{"formula": "Mg1 O2 Sn1", "sg": "P2_1/m", "xc": "MACE-MPA-0 (machine-learned potential)", "formation energy from the elements [eV per atom]": -1.94}
{"formula": "HfZrCN", "sg": "R3m", "case": "Ge substituting for C, 1 in 7", "xc": "DFT (PBEsol)", "DOS near EF (about ±0.4 eV) [states/eV per atom]": 0.252}
{"formula": "SnGe7", "sg": "P-43m", "case": "neutral Sn vacancy, 32-atom cell", "xc": "RPBE", "DOS near EF (about ±0.4 eV) [states/eV per atom]": 0.260}
{"formula": "In1 Sb1 Te3", "sg": "R3m", "case": "freestanding sheet, thickness of 2 layers", "xc": "PBE+D3(BJ)", "remark": "doubtful", "workfunction [eV]": 5.07}
{"formula": "rhodium dioxide", "sg": "P4_2/mnm", "case": "substitutional fluorine on the oxygen site, 6.25% F doping", "xc": "DFT (r2SCAN)", "remark": "doubtful: the average over energy may be far from the value at the Fermi level itself, and can even change the other way", "DOS near EF (about ±0.4 eV) [states/eV per atom]": 0.544}
{"formula": "S1 Se3 W2", "sg": "P3m1", "case": "neutral vacant sulfur site, relative to the pure elements, supercell of 24 atoms", "xc": "PBE+D3(BJ)", "formation energy E_f [eV]": 3.79}
{"formula": "Janus SnSSe", "sg": "P3m1", "case": "freestanding sheet, 1L nanosheet", "xc": "PBE0@PBE", "remark": "doubtful", "CBM depth below vacuum [eV]": 4.84}
{"formula": "Ge3 N8 Si3", "sg": "Pm", "case": "neutral vacant silicon site (site 3 of 3), supercell size: 28 atoms", "xc": "DFT (PBEsol)", "mean outward relaxation of the nearest neighbours around the defect [Å]": 0.086, "greatest distance moved by any host atom [Å]": 0.207}
{"formula": "Mo4 Se3 Te5", "sg": "Pm", "xc": "r²SCAN+rVV10", "DOS near EF (about ±0.4 eV) [states/eV per atom]": 0.297}
{"formula": "Ga1 In4 Sb5", "sg": "Imm2", "xc": "DFT (PBEsol)", "mass density [g/cc]": 5.662, "average nearest-neighbor distance ⟨dNN⟩ [Å]": 2.754, "a [Å]": 4.552, "b [Å]": 22.77, "unit cell dimension c [Å]": 6.438, "mean bond length at the Sb site for 4-fold coordination [Å]": 2.789}
{"formula": "Cd1 Mg1 Te2", "sg": "I-42d", "case": "(110) facet, film thickness 11.4 Å", "xc": "DFT (r2SCAN)", "remark": "doubtful: it includes the strain energy of another functional's geometry", "surface energy σ [J/m²]": 0.33}
{"formula": "Sc2InN3", "sg": "I4/mmm", "case": "neutral Sc vacancy, 30-atom cell", "xc": "AM05", "remark": "doubtful: the moment doesn't fit the electron count, so bands are partly filled on this k-mesh", "total magnetization of the cell [Bohr magnetons]": 1.772, "maximum local spin moment [Bohr magnetons]": 0.178}
{"formula": "hafnium titanate", "sg": "C2/m", "case": "(001) facet, film thickness 14.5 Å", "xc": "DFT (PBEsol)", "surface energy σ [J/m²]": 0.94}
{"formula": "Hg5ZnSe3Te3", "sg": "Cm", "xc": "Stillinger-Weber (force field)", "Debye characteristic temperature from elastic data [K]": 161.8}
{"formula": "Cd2 Co3 Cu3 N2", "sg": "P-4m2", "case": "substitutional manganese on the copper site (site 2 of 2), 8.33% Mn doping", "xc": "DFT (PBE)", "DOS near EF (about ±0.4 eV) [states/eV per atom]": 0.597, "spin polarization near EF [%]": -42.70, "total magnetization of the cell [Bohr magnetons]": 12.36}
{"formula": "Be3 S1 Se2 Te1 Zn1", "sg": "Cm", "case": "(010) facet, film thickness 15.2 Å", "xc": "r²SCAN+D4", "surface energy σ [J/m²]": 0.80}